compound; space group; system; functional; result
HfWN2; P-6m2; at 8 GPa; DFT-LDA; calculated band gap 0.00 eV
ordered Sc0.75Al0.25N; Cmmm; -1.6% biaxial strain in the (001) plane; DFT (PBEsol); "energy relative to the unstrained cell 9.004 meV/atom; mean in-plane stress, positive in tension -8.405 GPa"
RhCo; Fd-3m; -; MACE-MPA-0 (machine-learned potential); "shear modulus (Hill average) 119.8 GPa; Young's modulus (Hill average) 304.8 GPa; highest zone-centre vibration of the computed cell 249.3 cm⁻¹; energy relative to the R-3m order -0.224 meV/atom; Poisson's ratio (Hill average) 0.273; longitudinal speed of sound in a polycrystal 6.090 km/s"
NiZnPBr; R3m; -; rev-vdW-DF2; "density of states within about 0.2 eV of the Fermi level 0.595 states/eV per atom; mean Fermi velocity 3.783 10⁵ m/s"